NaYOsH6 (F-43m)
functional: DFT-LDA
mean electron mass: 0.64 electron masses

CaTlSCl (R3m, no. 160)
functional: r2SCAN+rVV10
mean electron mass: 1.11 electron masses

SnHgSe₂ (R3m, no. 160)
functional: r2SCAN+rVV10
remark: doubtful
mean electron mass: 0.64 electron masses

Li₂RaPbSe₄ (I4̄2m, no. 121)
functional: rVV10
mean electron mass: 0.38 electron masses

ZrGeO₄ (I4₁/amd, no. 141)
functional: optB88-vdW
mean electron mass: 0.55 electron masses

LiIBr₂ (P6₃/mmc, no. 194)
functional: DFT (r2SCAN)
mean electron mass: 0.37 electron masses

ScNbO₄ (Pnc2, no. 30)
functional: TASK
remark: doubtful
mean electron mass: 3.29 electron masses

Sc₂BiAsO₆ (R3m, no. 160)
functional: MS-B86bl
mean electron mass: 0.75 electron masses

Ga₂AlP₂Sb (I4̄m2, no. 119)
functional: TM
mean electron mass: 0.14 electron masses

NaBaAgSnSe₄ (I4̄, no. 82)
functional: hybrid DFT (HSE06)
mean electron mass: 0.24 electron masses

KAgSiF6 (P312)
functional: MVS
mean electron mass: 0.71 electron masses

Sr₆STeSe₄ (C2/m, no. 12)
functional: DFT (r2SCAN)
remark: doubtful
mean electron mass: 0.39 electron masses

Al₅PSb₄ (R3m, no. 160)
functional: DFT-LDA
mean electron mass: 0.15 electron masses

ScIn₂AlN₄ (R3m, no. 160)
functional: DFT (r2SCAN)
mean electron mass: 0.43 electron masses

Sr2LuAsO6 (Fm-3m)
functional: mBEEF
mean electron mass: 0.39 electron masses

Cs₂SeS₂ (Cmc2₁, no. 36)
functional: DFT (r2SCAN)
mean electron mass: 0.62 electron masses

GaAl₂P₂As (I4̄m2, no. 119)
functional: mTASK
remark: doubtful
mean electron mass: 0.35 electron masses

Rb₂AsI₅ (I4mm, no. 107)
functional: DFT (r2SCAN)
mean electron mass: 0.56 electron masses

BaTa2S6 (P-31m)
functional: TPSS
remark: doubtful
mean electron mass: 0.98 electron masses

Cs₂LiRhF₆ (P3̄m1, no. 164)
functional: DFT-LDA
remark: doubtful
mean electron mass: 6.03 electron masses

InGa₂AlP₃Sb (Cm, no. 8)
functional: HISS
mean electron mass: 0.21 electron masses

MgTlSbCl6 (P312)
functional: DFT (r2SCAN)
remark: doubtful
mean electron mass: 1.21 electron masses

Pb₂GaNbO₆ (P4/mmm, no. 123)
functional: hybrid DFT (HSE06)
remark: doubtful
mean electron mass: 0.43 electron masses

InGa5P3As3 (P3m1)
functional: DFT (PBEsol)
remark: doubtful: the gap is so narrow that the bands may be inverted
mean electron mass: 0.10 electron masses